Computed values

Crystal; Case; Theory; IAO partial charge of La [e]; Mean intrinsic atomic orbital charge per glycinate ligand [e]; Average intrinsic atomic orbital (IAO) charge per coordinated water molecule [e]; IAO partial charge of the most positively charged hydrogen atom [e]
[La(C₂H₄NO₂)₂(H₂O)₅]⁺ cation in water; "capped square antiprismatic, singlet, ligand bound by 2 amine N and 2 carboxyl O; ligand, in any protonation state: glycinate"; ωB97M-V/SMD//B3LYP-D4 with no outer waters; 1.61; -0.62; 0.13; 0.424